Calculated properties

Li3 O8 V3 Zn1 (space group C2/m) was studied in PBE+U, where its calculated band gap on the k-point mesh, which may exceed the true gap (0 if below 0.1 eV) equals 0.16 eV.
Ag1 Cd1 F6 Mn1 (space group C2/c) was studied in PBE+U, where its calculated band gap on the k-point mesh, which may exceed the true gap (0 if below 0.1 eV) equals 0.69 eV.
Fe1 Li1 Na3 O3 (space group Cc) was studied in PBE+U, where its calculated band gap on the k-point mesh, which may exceed the true gap (0 if below 0.1 eV) equals 1.96 eV.
Within PBE, Fe1 Ge3 Rh4 (space group Pbam) is found to have a calculated band gap on the k-point mesh, which may exceed the true gap (0 if below 0.1 eV) of 0.00 eV.